{"compound": "Y2Pd3AuGa4", "space_group": "P-4m2", "method": "r²SCAN", "imaginary part of the interband dielectric function at 0.5 eV": 102, "imaginary part of the interband dielectric function at 0.75 eV": 50, "imaginary part of the interband dielectric function at 1 eV": 32, "imaginary part of the interband dielectric function at 1.25 eV": 20, "imaginary part of the interband dielectric function at 1.5 eV": 14, "imaginary part of the interband dielectric function at 2 eV": 9.2}
{"compound": "Ba4RhO6", "space_group": "I4/mmm, No. 139", "method": "r²SCAN", "imaginary part of the interband dielectric function at 3 eV": 1.8, "imaginary part of the interband dielectric function at 5 eV": 3.9}
{"compound": "Fe15Pd", "space_group": "Pm-3m, No. 221", "method": "r²SCAN", "imaginary part of the interband dielectric function at 3 eV": 15, "imaginary part of the interband dielectric function at 5 eV": 5.5}
{"compound": "BiPdTe", "space_group": "P213", "method": "r²SCAN+rVV10", "imaginary part of the interband dielectric function at 3 eV": 16, "imaginary part of the interband dielectric function at 5 eV": 4.9}
{"compound": "Sr2PtAl", "space_group": "R3m, No. 160", "method": "r²SCAN+rVV10", "imaginary part of the interband dielectric function at 3 eV": 3.0, "imaginary part of the interband dielectric function at 5 eV": 3.0}
{"compound": "ScGa", "space_group": "P4/mmm", "method": "r²SCAN", "imaginary part of the interband dielectric function at 0.5 eV": 39, "imaginary part of the interband dielectric function at 0.75 eV": 40, "imaginary part of the interband dielectric function at 1 eV": 29, "imaginary part of the interband dielectric function at 1.25 eV": 26, "imaginary part of the interband dielectric function at 1.5 eV": 19, "imaginary part of the interband dielectric function at 2 eV": 16}
{"compound": "La4Pd10In21", "space_group": "C2/m, No. 12", "method": "r²SCAN", "imaginary part of the interband dielectric function at 0.5 eV": 82, "imaginary part of the interband dielectric function at 0.75 eV": 52, "imaginary part of the interband dielectric function at 1 eV": 39, "imaginary part of the interband dielectric function at 1.25 eV": 34, "imaginary part of the interband dielectric function at 1.5 eV": 31, "imaginary part of the interband dielectric function at 2 eV": 23}
{"compound": "PdPt6Sn", "space_group": "P4/mmm, No. 123", "method": "r²SCAN", "imaginary part of the interband dielectric function at 3 eV": 14, "imaginary part of the interband dielectric function at 5 eV": 5.9}
{"compound": "ordered Ta1.5Nb0.5W", "space_group": "P4/mmm, No. 123", "method": "r²SCAN", "imaginary part of the interband dielectric function at 0.5 eV": 98, "imaginary part of the interband dielectric function at 0.75 eV": 50, "imaginary part of the interband dielectric function at 1 eV": 19, "imaginary part of the interband dielectric function at 1.25 eV": 15, "imaginary part of the interband dielectric function at 1.5 eV": 17, "imaginary part of the interband dielectric function at 2 eV": 16}
{"compound": "SmTe2", "space_group": "P4/nmm", "method": "r²SCAN+rVV10", "imaginary part of the interband dielectric function at 3 eV": 9.7, "imaginary part of the interband dielectric function at 5 eV": 12}
{"compound": "Sr4As2N", "space_group": "I4/mmm, No. 139", "method": "r²SCAN+rVV10", "imaginary part of the interband dielectric function at 0.5 eV": 13, "imaginary part of the interband dielectric function at 0.75 eV": 6.5, "imaginary part of the interband dielectric function at 1 eV": 4.6, "imaginary part of the interband dielectric function at 1.25 eV": 2.8, "imaginary part of the interband dielectric function at 1.5 eV": 0.96, "imaginary part of the interband dielectric function at 2 eV": 0.62}
{"compound": "CaLa4Y3Se8", "space_group": "R-3m, No. 166", "method": "r²SCAN+rVV10", "imaginary part of the interband dielectric function at 3 eV": 1.2, "imaginary part of the interband dielectric function at 5 eV": 6.5}
{"compound": "Y3Ru3Ge2Si", "space_group": "P-62m, No. 189", "method": "r²SCAN", "imaginary part of the interband dielectric function at 3 eV": 13, "imaginary part of the interband dielectric function at 5 eV": 8.9}
{"compound": "Cs7Au5H2", "space_group": "Immm, No. 71", "method": "r²SCAN", "imaginary part of the interband dielectric function at 3 eV": 0.49, "imaginary part of the interband dielectric function at 5 eV": 4.2}
{"compound": "Hf4PdN2", "space_group": "Cmcm, No. 63", "method": "r²SCAN", "imaginary part of the interband dielectric function at 0.5 eV": 53, "imaginary part of the interband dielectric function at 0.75 eV": 38, "imaginary part of the interband dielectric function at 1 eV": 28, "imaginary part of the interband dielectric function at 1.25 eV": 24, "imaginary part of the interband dielectric function at 1.5 eV": 19, "imaginary part of the interband dielectric function at 2 eV": 14}
{"compound": "CoPd2Se4", "space_group": "Imma, No. 74", "method": "r²SCAN", "imaginary part of the interband dielectric function at 3 eV": 12, "imaginary part of the interband dielectric function at 5 eV": 3.9}